DFT results

## HoDyO2Te in P2_1/m
r²SCAN results
electron mass 12° off the [10−1] direction: 0.42 m0
electron effective mass me* along the b direction: 0.85 m0
electron mass 20° off the [101] direction: 0.95 m0

## MgTl2Li2F6 in R-3m
r²SCAN results
ab-plane effective electron mass: 0.74 m0
electron effective mass along the c axis: 0.55 m0